Calculated properties

At the r2SCAN level, Re segregated at the Σ9 (114)[1-10] symmetric tilt grain boundary in bcc Mo (substitutional at a Mo site 1.9 Å from the GB plane, one solute per 0.84 nm²) (remark: this method missed its lab check) shows a segregation energy from a substitutional site in bulk Mo (negative if bound) of -0.16 eV.